gaseous Mg(OH)(acac) (name: (acetylacetonato)(hydroxo)magnesium) was studied in G0W0@ωB97X-D3(BJ)//ωB97X-D3(BJ) (remark: not checked against measurements), where its vertical ionization energy from occupied level 2 (counted from the HOMO, degenerate levels as one) equals 10.2 eV, its vertical ionization energy from occupied level 3 (counted from the HOMO, degenerate levels as one) equals 10.3 eV, its vertical ionization energy from occupied level 4 (counted from the HOMO, degenerate levels as one) equals 11.6 eV, its vertical ionization energy from occupied level 5 (counted from the HOMO, degenerate levels as one) equals 12.8 eV, its vertical ionization energy from occupied level 6 (counted from the HOMO, degenerate levels as one) equals 13.4 eV and its vertical ionization energy from occupied level 7 (counted from the HOMO, degenerate levels as one) equals 14.0 eV.
gaseous InMe2(CH2tBu) (name: dimethyl(neopentyl)indium) was studied in G0W0@ωB97X-D3(BJ)//ωB97X-D3(BJ) (remark: not checked against measurements), where its vertical ionization energy from occupied level 2 (counted from the HOMO, degenerate levels as one) equals 9.1 eV, its vertical ionization energy from occupied level 3 (counted from the HOMO, degenerate levels as one) equals 11.4 eV, its vertical ionization energy from occupied level 4 (counted from the HOMO, degenerate levels as one) equals 11.8 eV, its vertical ionization energy from occupied level 5 (counted from the HOMO, degenerate levels as one) equals 12.7 eV, its vertical ionization energy from occupied level 6 (counted from the HOMO, degenerate levels as one) equals 12.9 eV and its vertical ionization energy from occupied level 7 (counted from the HOMO, degenerate levels as one) equals 13.5 eV.
gaseous Zn(OH)(dmap) (name: (1-dimethylamino-2-propoxo)(hydroxo)zinc) was studied in G0W0@ωB97X-D3(BJ)//ωB97X-D3(BJ) (remark: not checked against measurements), where its vertical ionization energy from occupied level 2 (counted from the HOMO, degenerate levels as one) equals 9.5 eV, its vertical ionization energy from occupied level 3 (counted from the HOMO, degenerate levels as one) equals 10.4 eV, its vertical ionization energy from occupied level 4 (counted from the HOMO, degenerate levels as one) equals 11.0 eV, its vertical ionization energy from occupied level 5 (counted from the HOMO, degenerate levels as one) equals 12.5 eV, its vertical ionization energy from occupied level 6 (counted from the HOMO, degenerate levels as one) equals 12.9 eV and its vertical ionization energy from occupied level 7 (counted from the HOMO, degenerate levels as one) equals 13.0 eV.
Within G0W0@ωB97X-D3(BJ)//ωB97X-D3(BJ), gaseous SbCl2(OtBu) (name: (tert-butoxo)dichloroantimony) (remark: not checked against measurements) is found to have a vertical ionization energy from occupied level 2 (counted from the HOMO, degenerate levels as one) of 10.8 eV, a vertical ionization energy from occupied level 3 (counted from the HOMO, degenerate levels as one) of 11.4 eV, a vertical ionization energy from occupied level 4 (counted from the HOMO, degenerate levels as one) of 11.7 eV, a vertical ionization energy from occupied level 5 (counted from the HOMO, degenerate levels as one) of 12.1 eV, a vertical ionization energy from occupied level 6 (counted from the HOMO, degenerate levels as one) of 12.5 eV and a vertical ionization energy from occupied level 7 (counted from the HOMO, degenerate levels as one) of 12.7 eV.
gaseous InMe2(OMe) (name: methoxodimethylindium) was studied in G0W0@ωB97X-D3(BJ)//ωB97X-D3(BJ) (remark: not checked against measurements), where its vertical ionization energy from occupied level 2 (counted from the HOMO, degenerate levels as one) equals 10.0 eV, its vertical ionization energy from occupied level 3 (counted from the HOMO, degenerate levels as one) equals 12.1 eV, its vertical ionization energy from occupied level 4 (counted from the HOMO, degenerate levels as one) equals 13.9 eV, its vertical ionization energy from occupied level 5 (counted from the HOMO, degenerate levels as one) equals 14.0 eV, its vertical ionization energy from occupied level 6 (counted from the HOMO, degenerate levels as one) equals 14.2 eV and its vertical ionization energy from occupied level 7 (counted from the HOMO, degenerate levels as one) equals 14.6 eV.